Calculated properties

Q: What does PBE0-D3(BJ)//ωB97X-D3(BJ) give for the gas-phase reaction e + TeI$_{3}$ → TeI$_{2}$ + I⁺ + 2e (remark: not checked against measurements)?
A: The thermochemical threshold energy at 0 K is 11.17 eV.

Task: estimate the B2GP-PLYP-D3(BJ)//ωB97X-D3(BJ) result for the gas-phase dissociative ionization e⁻ + ZrCl(OMe) → Zr(OMe)⁺ + Cl + 2 e⁻ (remark: not checked against measurements; a ground state's spin is unsure).
Answer: thermochemical threshold energy at 0 K 11.08 eV

Q: What does ωB97M-V//ωB97X-D3(BJ) give for the gas-phase dissociative electron attachment e⁻ + Ir(acac)3 → Ir(acac)2⁻ + acac (acac: acetylacetonato) (remark: not checked against measurements)?
A: The thermochemical threshold energy at 0 K is 2.36 eV.

Task: estimate the ωB97M-V//ωB97X-D3(BJ) result for the gas-phase dissociative ionization e⁻ + Al(EtCp)Me → AlMe + EtCp⁺ + 2 e⁻ (remark: not checked against measurements; a ground state's spin is unsure).
Answer: thermochemical threshold energy at 0 K 9.78 eV